First-principles data

Within HSE, the (11-20) face of KLaSSe [R3m] (6.5 Å film) is found to have an EA of 2.0 eV. Within HSE, Li2PbO3 [C2/c] is found to have a mean atomic volume of 11 Å^3/atom. Within r²SCAN, In5AlN4As2 [P3m1] is found to have an electronic density of states near the Fermi level (within about 0.4 eV) of 0.137 states/eV per atom. Be substituting for Mg in MgGeAs2 [I-42d] (1 in 10) was studied in r²SCAN, where its unit-cell parameter a equals 5.884 Å, its c-axis length equals 11.16 Å, its doped-site bond distance d_avg, averaged over the 4 nearest neighbours equals 2.344 Å and its per-atom volume change ΔV/V0 equals -1.996 %. Within GGA-PBEsol, InGa6AsSb6 [P1] is found to have a theoretical HOMO-LUMO energy gap ΔEHL of 0.000 eV. Within HSE06+D3, Y6C3BrCl5 [Cm] is found to have a crystal density of 4.090 g cm⁻³, a mean nearest-neighbor separation of 2.613 Å, a unit-cell parameter a of 6.406 Å, a unit-cell edge length b of 11.10 Å, a c-axis length of 9.681 Å and an interaxial angle β in the conventional cell of 102.8 degrees. Within GGA-PBEsol, intermetallic LiNi2Cu9 [P-3m1] is found to have a heat of formation of 0.0 eV atom⁻¹. Within r²SCAN, a neutral Na vacancy (site 3 of 3) in Na3MoO3F3 [R3] (30-atom cell) is found to have an average displacement of first-nearest-neighbor atoms away from the defect site of 0.135 Å and a largest displacement magnitude among host-lattice atoms of 0.171 Å.